First-principles data

CdI2-type VTe₂, NM calculation / MS-PBEl (remark: doubtful: it includes the strain energy of another functional's geometry) / ΔE with respect to the FM-initialized state 174.6 meV per V atom
VSe₅ (Cmcm, no. 63), NM calculation / vdW-DF-cx (remark: doubtful: it includes the strain energy of another functional's geometry) / ΔE with respect to the FM-initialized state 82.70 meV per V atom
ZrNb₂VN₄ (P2/m, no. 10), NM calculation / optB88-vdW (remark: doubtful: it includes the strain energy of another functional's geometry) / ΔE with respect to the FM-initialized state 70.15 meV per V atom
In₂VF₆ (C2/m, no. 12), NM calculation / BEEF-vdW (remark: doubtful: it includes the strain energy of another functional's geometry) / ΔE with respect to the FM-initialized state 403.7 meV per V atom
VPt₂S₆ (R-3, no. 148), spins antiparallel between neighbouring (10-11) planes / r²SCAN+rVV10 (remark: doubtful: the cells may differ in a second way, such as a distortion that only some of them made, so their differences needn't come from the stated change) / ΔE with respect to the FM-initialized state -44.76 meV per V atom
VBr3 (C2/m), no spin / HSE06+D3(BJ) / ΔE with respect to the FM-initialized state 1574 meV per V atom
VPtS₃Se (P3m1, no. 156), NM calculation / LDA (remark: doubtful: it includes the strain energy of another functional's geometry) / ΔE with respect to the FM-initialized state 0.96 meV per V atom
NbV₂Se₄Te₂ (P3m1, no. 156), NM calculation / LDA (remark: doubtful: it includes the strain energy of another functional's geometry) / ΔE with respect to the FM-initialized state -2.72 meV per V atom
ordered VTa₀.₅Nb₀.₅O₄ (Cmm2, no. 35), spins antiparallel between neighbouring (110) planes / r²SCAN+rVV10 (remark: doubtful: it includes the strain energy of another functional's geometry) / ΔE with respect to the FM-initialized state 265.8 meV per V atom
YVOSe₂ (C2/m, no. 12), NM calculation / r2SCAN (remark: doubtful: it includes the strain energy of another functional's geometry) / ΔE with respect to the FM-initialized state 1028 meV per V atom
MgVO₃ (R-3, no. 148), spins antiparallel between neighbouring (10-10) planes / PBEsol+SOC (remark: doubtful: it includes the strain energy of another functional's geometry) / ΔE with respect to the FM-initialized state 47.75 meV per V atom
VHfS4 (I-4), no spin / r2SCAN (remark: doubtful: it includes the strain energy of another functional's geometry) / ΔE with respect to the FM-initialized state 362.6 meV per V atom
HfVPt₂Se₈ (P2/m, no. 10), spins antiparallel between neighbouring (100) planes / HSE06+D3(BJ) (remark: doubtful: it includes the strain energy of another functional's geometry) / ΔE with respect to the FM-initialized state 9.31 meV per V atom
ZrVSi2O7 (C2), spins alternating (010) planes / mBEEF (remark: doubtful: it includes the strain energy of another functional's geometry) / ΔE with respect to the FM-initialized state 0.51 meV per V atom
Cs₂KVBr₆ (Fm-3m, no. 225), spins antiparallel between neighbouring (111) planes / LDA (remark: doubtful: it includes the strain energy of another functional's geometry) / ΔE with respect to the FM-initialized state 16.95 meV per V atom
Zr₂VAl₃ (R-3m, no. 166), spins antiparallel between neighbouring (0001) planes / HSE06 (remark: doubtful: it includes the strain energy of another functional's geometry) / ΔE with respect to the FM-initialized state -516.0 meV per V atom
VF₄ (P2₁/c, no. 14), NM calculation / r2SCAN (remark: doubtful: it includes the strain energy of another functional's geometry) / ΔE with respect to the FM-initialized state 515.1 meV per V atom
VPt3Se4Te4 (P3m1), spins alternating (0001) planes / HSE06+D3(BJ) (remark: doubtful: it includes the strain energy of another functional's geometry) / ΔE with respect to the FM-initialized state -5.76 meV per V atom
Ca2VO4 (I-42d), no spin / SCAN+rVV10 / ΔE with respect to the FM-initialized state 474.0 meV per V atom
VAg₈ (I4/mmm, no. 139), spins antiparallel between neighbouring (101) planes / r2SCAN (remark: doubtful: it includes the strain energy of another functional's geometry) / ΔE with respect to the FM-initialized state -21.84 meV per V atom
HfZrVTe6 (Cm), no spin / r2SCAN (remark: doubtful: it includes the strain energy of another functional's geometry) / ΔE with respect to the FM-initialized state 520.5 meV per V atom
VSe₂ (P-3m1, no. 164), spins antiparallel between neighbouring (10-11) planes / vdW-DF-C09 (remark: doubtful: it includes the strain energy of another functional's geometry) / ΔE with respect to the FM-initialized state 8.81 meV per V atom
stibivanite-2M (Sb₂VO₅), spins antiparallel between neighbouring (001) planes / HSE06 (remark: doubtful: it includes the strain energy of another functional's geometry) / ΔE with respect to the FM-initialized state -4.83 meV per V atom
PbVO3 (P21/m), no spin / r2SCAN / ΔE with respect to the FM-initialized state 547.4 meV per V atom